Formula  Space group  System  Method  Remark  Result
Nb5CrMn4  P4/mmm  -  r2SCAN+rVV10  -  D(E) averaged from about 0.2 eV below to about 0.2 eV above E_F 0.418 states/eV per atom; near-E_F spin polarization -31.52 %; maximum local spin moment 1.025 Bohr magnetons
Pd-Cu-Al compound Pd5CuAl6  P2/m, monoclinic  neutral interstitial oxygen, 24-atom host supercell, chemical potentials taken from the elemental phases  vdW-DF-cx  doubtful: it includes the strain energy of another functional's geometry  formation energy -1.5 eV
zinc tin selenide Zn3SnSe4  I-42m, tetragonal  -  DFT (r2SCAN)  doubtful: the cell is unstable against strain in DFT  C11 69.87 GPa; C12 48.03 GPa; C13 47.51 GPa; C33 62.74 GPa; C44 -31.77 GPa
Mg-La-Al compound MgLa3Al2  P4/mmm, tetragonal  -  PET-MAD-S 1.6 (machine-learned potential)  -  C11 41.80 GPa; C12 44.73 GPa; C13 38.34 GPa; C33 45.13 GPa; C44 32.09 GPa
sodium lanthanum iron oxide NaLa2FeO6  R-3, rhombohedral  neutral lanthanum vacancy, cell size N_atoms = 30  PBEsol+DMFT  -  largest local d moment surviving at long times in the paramagnet 2.855 Bohr magnetons; maximum instantaneous local moment of a d shell 3.119 Bohr magnetons
Pb3SeTe2  Pmmn, orthorhombic  (100)-oriented surface, 6.7 Å thick film  DFT (r2SCAN)  doubtful: the gap is so narrow that the bands may be crossed or inverted  theoretical lowest direct band-gap energy E_dir 0.099 eV
CrZnSF5  P1, triclinic  -  r2SCAN+rVV10  -  maximum local spin moment 2.532 Bohr magnetons
Pt2NiCu5  Pbam  neutral Cu vacancy (site 2 of 3), 32-atom cell, from the pure elements  SOGGA  doubtful: it includes the strain energy of another functional's geometry  formation energy 1.7 eV